First-principles data

When CaLaGeSn [No. 5] is calculated with AM05, the electronic density of states near the Fermi level (within about 0.4 eV) is 0.615 states/eV per atom.
We ran mBEEF on a nanosheet of CdI2 (cadmium diiodide) [No. 164] (2-layer-thick film) and found that its me* is 0.50 mₑ.
We ran HSE06 on Lu substituting for Ba (next to 12 Ba) in Ba3Sr [No. 187] (site fraction 1/27) and found that its substitutional energy is 1.06 eV.
When VMn [No. 221] is calculated with rMS-RPBEl, the electronic density of states near the Fermi level (within about 0.4 eV) is 0.384 states/eV per atom.
When Cs4Pb3GeSb4 [No. 8] is calculated with PBEsol, the energy relative to the composition-weighted average of CsGeSb and CsPbSb in their P63mc forms is 12.12 meV/atom.
We ran r2SCAN on a nanosheet of AgGeSeS2 [No. 12] (number of layers: 1) and found that its electronic density of states near the Fermi level (within about 0.2 eV) is 0.586 states/eV per atom.
We ran OFR2 on the (0001) Pd3NiSb8 surface [No. 148] (7.4 Å thick) and found that its workfunction is 4.53 eV.
We ran PBEsol on Re substituting for V in Zn3V2O8 [Cmce] (1 in 4) and found that its total magnetic moment per cell is 2 μ_B and its largest single-site spin moment (m_max) is 0.764 μ_B.